DFT results

r²SCAN gives one helium atom introduced into the amorphous TaN structure (mean over cells, most stable site half filled in equilibrium with ideal He gas) (remark: not checked against measurements; a learned potential made the glass) a decimal logarithm of the gas-phase pressure in bar at 25 °C of 18.4, a decimal logarithm of the gas-phase pressure in bar at 100 °C of 15.9 and a decimal logarithm of the gas-phase pressure in bar at 400 °C of 11.4.
PBEsol on rescaled r²SCAN geometries gives an extra O atom in amorphous Ti35Al15N50 (mean over cells, most stable site half filled in equilibrium with ideal triplet O2 gas) (remark: not checked against measurements; a most stable site has a host atom moved to another place, and a lower one may have been missed; a learned potential made the glass) a decimal logarithm of the gas-phase pressure in bar at 25 °C of -158.1, a decimal logarithm of the gas-phase pressure in bar at 100 °C of -124.4 and a decimal logarithm of the gas-phase pressure in bar at 400 °C of -64.8.